First-principles data

crystal	space group	case	theory	remark	result
HfZrO4	Pc	W on Hf's site next to a vacancy of Zr, polar orthorhombic phase, Hf and Zr in alternate (001) planes, charge -3, spin 1/2, about C1 symmetry, nucleus: Zr with 7 O at 2.04 to 2.25 Å, 3.47 Å from the atom with the most spin	DD-PBE0 on HSE06 geometries	not checked against measurements	quadrupole coupling eQVzz/h of ⁹¹Zr 17.2 MHz
monoclinic ZrO2	-	hafnium-on-zirconium substitution complexed with a lanthanum-on-zirconium substitution, charge 0, spin 1/2, about C1 symmetry, nucleus: Zr with 7 O at 2.03 to 2.33 Å, 3.9 Å from the atom with the most spin	r²SCAN on HSE06 geometries	a lower, rearranged state exists	quadrupole coupling eQVzz/h of ⁹¹Zr 22.1 MHz; net spin on the atom (in its Voronoi cell) 0.004 electrons